Calculated properties

When NdP (Fm-3m) is calculated with LDA+U+SOC, the net moment is 1.47 μB/atom.
When Se-site N (NSe) in NaCl-type ScSe (1/16 substitution) is calculated with DFT-LDA, the density of states within about 0.4 eV of the Fermi level is 0.620 states/eV per atom.
We ran HSE06 hybrid DFT on the (11-20) RbLi2BiCl6 surface (R-3) (9.9-Å-thick slab) and found that its electron affinity is 3.28 eV.
When K2AgCoH6 (P-3m1) is calculated with r2SCAN meta-GGA, the energy of formation is -0.21 eV/atom.
We ran r2SCAN meta-GGA on S-site I (IS) in Ga2S2Te (I41md) (1/16 substitution) and found that its calculated widest gap near the Fermi level is 1.647 eV and its calculated gap between filled and empty levels is 0.000 eV.
We ran BEEF-vdW on ZrTi5Co4Si6 (Amm2) (remark: doubtful: it includes the strain energy of another functional's geometry) and found that its energy of mixing from Zr3Co2Si3 and Ti3Co2Si3 in the Cmcm structure is 4.724 meV/atom.
We ran GAM on Al-site Cd (CdAl) in BiAlO3 (P4mm) (1/8 substitution) (remark: doubtful: it includes the strain energy of another functional's geometry) and found that its substitution energy is 5.08 eV.
When IrRh6Co7 (P3m1) is calculated with DFT (PBEsol), the density of states within about 0.4 eV of the Fermi level is 1.257 states/eV per atom, the spin polarisation near the Fermi level is -5.35 %, the shear modulus (Hill average) is 127.2 GPa, the Young's modulus (Hill average) is 328.2 GPa, the elastic constant C11 is 468.9 GPa and the elastic constant C12 is 178.4 GPa.
When the (111) Mg3Ga surface (Pm-3m) (12.5-Å-thick slab) is calculated with DFT-LDA (remark: doubtful), the density of states within about 0.2 eV of the Fermi level is 0.407 states/eV per atom.
When the (10-10) Pd2Bi surface (P-62m) (20.0-Å-thick slab) is calculated with r2SCAN+SOC, the work function is 4.38 eV.
When S-site Te (TeS) (site 7 of 7) in W3ReS7Se (P3m1) (1/21 substitution) is calculated with rVV10, the density of states within about 0.4 eV of the Fermi level is 0.227 states/eV per atom.
We ran DFT (PBEsol) on the (100) SrTiNiAs2 surface (I-4m2) (7.9-Å-thick slab) and found that its surface energy is 1.18 J/m2.
We ran N12 on a neutral Si monovacancy (VSi) in SnGeSi2O8 (P2/m) (48 atoms per supercell, pure elements as reference) (remark: doubtful: it includes the strain energy of another functional's geometry) and found that its defect formation energy is 13.94 eV.
We ran r2SCAN+SOC on the (100) surface of CaPtGeSi2 (I4mm) (10.7 Å film) and found that its calculated band gap is 0.00 eV.
We ran AM05 on Cd substituting for Mg in MgHfBi (I4/mmm) (25% Cd) and found that its density of states within about 0.4 eV of the Fermi level is 0.462 states/eV per atom.
When a neutral Mo-on-Se antisite (MoSe) (site 4 of 4) in NbWMo2Se8 (Imm2) (24-atom host supercell) is calculated with rVV10, the density of states within about 0.4 eV of the Fermi level is 0.201 states/eV per atom.